Formula, System, Method, Remark, Areal density of contacts from the film's Hf to the electrode's W [per nm²], Shortest length of contacts from the film's Hf to the electrode's W [Å], Mean length of contacts from the film's Hf to the electrode's W [Å]
short-circuited W(110)/Pca2_1-Hf₀.₅Zr₀.₅O₂(001)/W(110) heterostructure, "8 cation planes thick, ordered alloy, bcc W strained to fit the film, abrupt single-domain model, polarization counted from cubic fluorite, with 1/2 N added for each outermost cation at its top interface, polarized away from the top interface, at the interface that the polarization points toward", r2SCAN+rVV10, not checked against measurements, 15.1, 2.84, 3.30